Calculated properties

Calculations on a surface Cu atom (bonded to 9 Cu, and to N of the adsorbate; 0.1 Å above the adsorbate-free surface's top heavy atom; one of 2 alike) beside intact adsorbed NH2 on bare Cu(111) (coverage 1.14 per nm²) with r2SCAN ΔSCF on r2SCAN+rVV10 geometries yield a Cu 2p3/2 core-level binding energy relative to E$_{F}$ (calibrated against one experimental peak) of 932.50 eV, a Cu 2p3/2 binding energy shift relative to the substrate peak of -0.31 eV, an initial-state contribution to the substrate-referenced copper 2p3/2 binding-energy shift of -0.12 eV and a core-hole screening contribution to the Cu 2p3/2 BE shift relative to the substrate signal of -0.19 eV.